Calculated properties

P0.05Se0.51S0.44 glass; r²SCAN+rVV10 (remark: a learned potential made the glass); average Born effective charge of P: 1.95 e; average Born effective charge of S: -0.31 e; average Born effective charge of Se: 0.10 e
silicon yttrium aluminum titanium oxynitride glass (Y/(Si+Y+Al+Ti) = 0.29, Al/(Si+Y+Al+Ti) = 0.21, Ti/(Si+Y+Al+Ti) = 0.05, N/(N+O) = 0.3); a learned potential; mass per unit volume: 3.623 g/cm3; atomic number density ρ0: 78.706 atoms/nm³; mean cation coordination number: 4.853
amorphous Si95B5 oxynitride with 20% N; r²SCAN+rVV10 (remark: a learned potential made the glass; the cells have voids); harmonic vibrational heat capacity per unit mass at 100 K: 0.240 kJ/(kg K); harmonic vibrational heat capacity per unit mass at 150 K: 0.391 kJ/(kg K); harmonic vibrational heat capacity per unit mass at 200 K: 0.522 kJ/(kg K); harmonic vibrational heat capacity per unit mass at 250 K: 0.634 kJ/(kg K); harmonic vibrational heat capacity per unit mass at 300 K: 0.729 kJ/(kg K); harmonic vibrational heat capacity per unit mass at 400 K: 0.876 kJ/(kg K)
Zr0.6Hf0.25Al0.15O1.925 glass; r²SCAN+rVV10 (remark: a learned potential made the glass); mass per unit volume: 6.26 g/cm3